Computed values

PET-OMat-S (machine-learned potential) predicts that monoclinic ZnSiO$_3$ (space group No. 12) (-0.75% uniaxial strain along [010]) has an energy relative to the unstrained cell of 0.529 meV/atom and a uniaxial stress, positive in tension of -2.276 GPa.
GGA-PBE gives monoclinic Pt$_2$Ir$_2$GeSi$_3$ (space group No. 6) a density of states within about 0.2 eV of the Fermi level of 0.137 states/eV per atom.